Simulation summary

Within rev-vdW-DF2, mercury(I) azide (P2₁/c) (P = 1 GPa) is found to have a hole mass (harmonic mean over directions) of 0.685 m_e.
Within TM, AgGaO2 (Pna21) (remark: doubtful) is found to have a hole mass (harmonic mean over directions) of 4.800 m_e.
C₆H₆INO (P2₁) (P = 0.5 GPa) was studied in r²SCAN+rVV10+SOC, where its hole mass (harmonic mean over directions) equals 1.665 m_e.
Rb₂O₈IBr (I-4m2) was studied in r2SCAN (remark: doubtful), where its hole mass (harmonic mean over directions) equals 3.830 m_e.
SnGeO₄ (Cmmm) was studied in r2SCAN, where its hole mass (harmonic mean over directions) equals 1.374 m_e.
Within AM05, cubic perovskite strontium tin oxide (-1.5% isotropic strain within the (111) plane) (remark: doubtful) is found to have a hole mass (harmonic mean over directions) of 1.000 m_e.
B2 burnt lime (P = 2 GPa) was studied in PBEsol, where its hole mass (harmonic mean over directions) equals 0.689 m_e.
ZrHfGe₂O₈ (P-42m) was studied in TASK (remark: doubtful), where its hole mass (harmonic mean over directions) equals 1.662 m_e.
Within r2SCAN, SrBa2Te3 (P-3m1) (on the lattice of SrPb2Te3) is found to have a hole mass (harmonic mean over directions) of 0.356 m_e.
C₆H₈As₂ (P2₁/c) (P = 8 GPa) was studied in rVV10, where its hole mass (harmonic mean over directions) equals 0.329 m_e.
Within v2-sregTM, silicon(IV) sulfide (C222₁) (remark: doubtful) is found to have a hole mass (harmonic mean over directions) of 1.512 m_e.
Within PBEsol, Tl₄MnSnF₁₂ (thallium manganese tin fluoride) (R-3m) (P = 6 GPa) is found to have a hole mass (harmonic mean over directions) of 1.620 m_e and a largest spin moment on one atom of 2.624 μB.
Within M11-L, C9H6AuClN3PS3 (P-1) (at 4 GPa) is found to have a hole mass (harmonic mean over directions) of 1.710 m_e.
Within PBEsol, BiCuRb₂Cs₃Sb (R3m) (P = 2 GPa) is found to have a hole mass (harmonic mean over directions) of 0.884 m_e.
Within r2SCAN, Cd₄S₂SeTe (I-42m) is found to have a hole mass (harmonic mean over directions) of 0.328 m_e and an energy relative to the P-4m2 order of -3.859 meV/atom.
SrPdCl₆ (strontium palladium chloride) (R-3) was studied in GLLB-SC (remark: doubtful), where its hole mass (harmonic mean over directions) equals 3.373 m_e.